Simulation summary

WC gives AlCuMg2 [P4mm, no. 99] (remark: doubtful: it includes the strain energy of another functional's geometry) a heat of formation of -0.1 eV per atom.

optPBE-vdW predicts that HfTe6TiZr [Cm, no. 8] (remark: doubtful: it includes the strain energy of another functional's geometry) has a heat of formation of -0.8 eV per atom.

r2SCAN+D3(BJ) gives Ga8S2SeTe5 [Pm, no. 6] a heat of formation of -0.5 eV per atom.

LAK predicts that AsCd6K3P5Rb3 [P31m, no. 157] (remark: doubtful: it includes the strain energy of another functional's geometry) has a heat of formation of -0.5 eV per atom.

AM05 gives CHf2S [R3m, no. 160] a heat of formation of -1.4 eV per atom.

DFT (PBEsol) predicts that RuSi2Ti2 [P4/mbm, no. 127] has a heat of formation of -0.8 eV per atom.

vdW-DF2 predicts that Si2Ti2V [P4/mbm, no. 127] (remark: doubtful: it includes the strain energy of another functional's geometry) has a heat of formation of -0.4 eV per atom.

DFT (PBEsol) gives Y4PoTe3 [Pm-3m] a heat of formation of -1.3 eV per atom.

r2SCAN meta-GGA gives tritin tetraoxide [Pbam, no. 55] a heat of formation of -1.5 eV per atom.

r2SCAN meta-GGA gives Fe9Ge [C2/m] a heat of formation of -0.1 eV per atom.

r2SCAN meta-GGA gives Ag2Au4CdLi2 [C2/m, no. 12] a heat of formation of -0.3 eV per atom.

DFT (PBEsol) gives Mn4CoNi3 [Fmm2] (remark: not the ground state; doubtful) a heat of formation of 0.0 eV per atom.

HSE06 hybrid DFT predicts that Sr2PdNiAs4 [Amm2] (remark: doubtful: it includes the strain energy of another functional's geometry) has a heat of formation of -0.8 eV per atom.

AM05 predicts that Co2Ir3NiW2 [Pm, no. 6] (remark: doubtful: it includes the strain energy of another functional's geometry) has a heat of formation of -0.2 eV per atom.

HSE06 hybrid DFT gives Ag8Ga2Sb [C2/m, no. 12] a heat of formation of 0.0 eV per atom.

r2SCAN meta-GGA gives CsSnSb [P63mc] a heat of formation of -0.4 eV per atom.